DFT results

compound & space group & system & measured & theory & remark & bulk modulus B [GPa] \\
\hline
CaPbCl4 & R-3m & 1 + 1 superlattice & - & PBEsol & - & 43 \\
In2B2N2SbAs & R3m & 1 + 1 superlattice & - & PET-OMat-S (machine-learned potential) & - & 95 \\
Ru2TaTi & No. 123 & - & - & MACE-MPA-0 (machine-learned potential) & - & 225 \\
CdZnMg2Te4 & No. 115 & (1,1) superlattice & - & PET-MAD-S 1.6+D3(BJ) (machine-learned potential) & - & 40 \\
Cd2Hg2Zn2Se3S3 & Pm & 1 + 1 superlattice & - & PET-OMat-S (machine-learned potential) & - & 50 \\
TiHfBC & No. 7 & (2,2) superlattice & - & PET-MAD-S 1.6 (machine-learned potential) & doubtful: it relaxed to a cell whose proportions differ from the given one's by over 8% & 198 \\
WZrN2 & No. 164 & - & - & SevenNet-0 (machine-learned potential) & - & 373 \\
B2TaNbO8 & No. 119 & (1,1) superlattice & - & SevenNet-0 (machine-learned potential) & - & 247 \\
Cu2Pt2RuCoTi2 & No. 47 & (1,1) superlattice & - & SevenNet-l3i5 (machine-learned potential) & - & 196 \\
Ga2AlInAs2Sb2 & Pm & 1 + 1 superlattice & - & PET-OMAD-S (machine-learned potential) & - & 54 \\
AlSb & - & - & bulk modulus 58.17 GPa & PBEsol & - & 50 \\
WS2 & No. 194 & - & bulk modulus 61 GPa & PBE+D3(BJ) & - & 66 \\
Ir2Cu3Ni3 & P2/m & 1 + 1 superlattice & - & PET-OMat-S (machine-learned potential) & - & 203 \\
WMoTi2CN & No. 44 & (1,1) superlattice & - & PET-OMAD-S (machine-learned potential) & - & 209 \\
CuLiClBr & No. 6 & (1,1) superlattice & - & PBEsol & - & 36 \\
Si & - & - & bulk modulus 98 GPa (cubic diamond, 298 K) & PBE & - & 89 \\
NiPdPtFe & No. 47 & - & - & EAM (force field) & - & 194 \\
Ni2Co2FeMn & No. 99 & (1,1) superlattice & - & PET-OMat-S (machine-learned potential) & - & 88 \\
Cd2ZnMgO4 & No. 115 & (1,1) superlattice & - & SevenNet-0 (machine-learned potential) & - & 108 \\
TiHfC2 & No. 187 & - & - & MACE-MPA-0 (machine-learned potential) & doubtful: it relaxed to a cell whose proportions differ from the given one's by over 8% & 230 \\
CaSrH4 & No. 123 & (1,1) superlattice & - & PET-OMat-S+D3(BJ) (machine-learned potential) & - & 40 \\
CdLaLiSbAs & No. 47 & (1,1) superlattice & - & PET-OMAD-S (machine-learned potential) & - & 52 \\
In2GaScO6 & No. 164 & (2,2) superlattice & - & SevenNet-l3i5+D3(BJ) (machine-learned potential) & - & 158 \\
ZrHfN & No. 65 & (1,1) superlattice & - & SevenNet-l3i5 (machine-learned potential) & - & 172 \\